Calculated properties

At the r2SCAN level, the (010) surface of orthorhombic ordered TiGe$_{0.25}$Si$_{1.75}$ (I2$_{1}$2$_{1}$2$_{1}$, no. 24) shows a surface energy of 1.94 J/m2. According to r2SCAN, the (100) surface of monoclinic TiMo$_{5}$ (C2/m, no. 12) has a surface energy of 3.10 J/m2. At the r2SCAN level, the (105) surface of CaZr2Ir2 (I4/mmm) shows a surface energy of 1.49 J/m2. At the r2SCAN level, the (113) surface of tetragonal ThCuAs$_{2}$ (P4/nmm, no. 129) shows a surface energy of 0.99 J/m2. According to r2SCAN, the (100) surface of tetragonal BaCu$_{2}$O$_{2}$ (I4$_{1}$/amd, no. 141) (remark: may be polar) has a surface energy of 0.86 J/m2. At the r2SCAN level, the (102) surface of TlLaF4 (P4/mmm) shows a surface energy of 0.29 J/m2. According to r2SCAN, the (0001) surface of hexagonal ZnSc$_{3}$N$_{2}$ (P6$_{3}$/mmc, no. 194) has a surface energy of 1.31 J/m2. According to r2SCAN+rVV10, the (116) surface of chalcopyrite BeSnAs$_{2}$ (I$\bar{4}$2d, no. 122) has a surface energy of 1.04 J/m2. According to r2SCAN, the (01$\bar{1}$1) surface of rhombohedral La$_{2}$Ni$_{16}$Ga (R3m, no. 160) has a surface energy of 1.89 J/m2. According to r2SCAN, the (321) surface of bcc vanadium has a surface energy of 2.89 J/m2. Measurements on V (bcc, Im-3m) find a mean surface energy of 2.5 J/m². At the r2SCAN level, the (001) surface of tetragonal ZrCuGeSi (P4/nmm, no. 129) shows a surface energy of 1.32 J/m2. At the r2SCAN level, the (110) surface of orthorhombic MgBe$_{2}$Te$_{3}$ (Cmc2$_{1}$, no. 36) shows a surface energy of 0.33 J/m2. According to r2SCAN, the (33$\bar{1}$) surface of monoclinic Zn$_{3}$TeSe$_{2}$ (Cc, no. 9) has a surface energy of 0.37 J/m2. At the r2SCAN level, the (10$\bar{1}$0) surface of trigonal barium zincate (P3$_{1}$21, no. 152) shows a surface energy of 0.98 J/m2. According to r2SCAN+rVV10, the (11$\bar{2}$) surface of monoclinic SrGeS$_{3}$ (P2$_{1}$/c, no. 14) has a surface energy of 0.48 J/m2. At the r2SCAN level, the (112) surface of tetragonal CaCu$_{6}$Ge$_{2}$ (P4/mmm, no. 123) shows a surface energy of 1.23 J/m2. At the r2SCAN level, the (0001) surface of CaZn2P2 (P-3m1) shows a surface energy of 0.57 J/m2. According to r2SCAN, the (311) surface of orthorhombic strontium bismuth niobate (Cmc2$_{1}$, no. 36) has a surface energy of 0.90 J/m2. According to r2SCAN, the (100) surface of orthorhombic CaAuIn (Pnma, no. 62) has a surface energy of 0.92 J/m2. At the r2SCAN level, the (102) surface of monoclinic EuRuSi$_{2}$ (P2$_{1}$/m, no. 11) shows a surface energy of 1.43 J/m2. At the r2SCAN level, the (210) surface of tetragonal YThN$_{2}$ (P4/mmm, no. 123) shows a surface energy of 1.41 J/m2. At the r2SCAN level, the (211) surface of FeSi2 (Cmce) (no spin) shows a surface energy of 2.19 J/m2. According to r2SCAN, the (01$\bar{1}$2) surface of rhombohedral Y$_{5}$Zr$_{3}$N$_{8}$ (R$\bar{3}$m, no. 166) has a surface energy of 1.32 J/m2. At the r2SCAN level, the (110) surface of BiF4K (P4/mmm) shows a surface energy of 0.30 J/m2.